Computed values

One NH3 molecule in amorphous fluorinated silicon oxide (SiOF) with 7 at.% fluorine (simulation cell Si₃₆F₈O₆₈) (closest guest–host pair H···O at 2.19 Å, in one cell's bottleneck centred 2.26 Å from the nearest atom of the glass without the guest) was studied in transition-state theory on r2SCAN+rVV10 (remark: not checked against measurements; the glass is a bond-switching model; a lower path may be missing; uncertain by an order of magnitude or more; a real film may be far more permeable), where its log10 of the permeability in mol/(m s Pa) (that cell's, dilute gas, 200 °C) equals -18.9, its log10 of the permeability in mol/(m s Pa) (that cell's, dilute gas, 400 °C) equals -17.9 and its log10 of the permeability in mol/(m s Pa) (that cell's, dilute gas, 900 °C) equals -16.8.
the gas-phase dissociative ionization e⁻ + SiCpH3 → SiCpH2 + H⁺ + 2 e⁻ was studied in B2GP-PLYP-D3(BJ)//ωB97X-D3(BJ) (remark: not checked against measurements), where its thermochemical threshold energy at 0 K equals 17.40 eV.
Within a mean-field microkinetic model on rev-vdW-DF2 (worse than guessing on published processes), thermal ALD of CoAl on Al/Co-terminated CoAl(110) from Co(Me-amd)2, then Al(CH3)3 (doses: 10 Pa for 2 s then 100 Pa for 10 s, with 5 s purges, Me-amd: N,N'-dimethylacetamidinate) (remark: this model missed its lab check; the model has no sink for the precursor's carbon, so any that stays limits growth; the cycles deposit an excess of the co-reactant's metal, with solid C favoured; the co-reactant alone keeps depositing its own metal) is found to have a net Al growth per cycle (300 °C) of 2.7 atoms/nm², a net Co growth per cycle (300 °C) of 0.00 atoms/nm², a net Al growth per cycle (400 °C) of 57 atoms/nm² and a net Co growth per cycle (400 °C) of 0.00 atoms/nm².
Within HSE06 (partly with r2SCAN force constants) + T-matrix and Boltzmann transport, lithium on a lattice site (Li_Si) in Si (silicon) (charge state -1, 2 unpaired electrons, free-carrier scattering neglected) (remark: the same calculation in r2SCAN missed its lab check on dopants that give free carriers; leaves out scattering by the defect's spin or reorientation; rough, as its electronic state depends on the k-points; rough, as an atom is too loosely held to be harmonic) is found to have a lattice thermal conductivity at 300 K (1e17 defects/cm³) of 171 W/(m K), a lattice thermal conductivity at 300 K (1e18 defects/cm³) of 156 W/(m K), a lattice thermal conductivity at 300 K (1e19 defects/cm³) of 107 W/(m K) and a lattice thermal conductivity at 300 K (1e20 defects/cm³) of 40.2 W/(m K).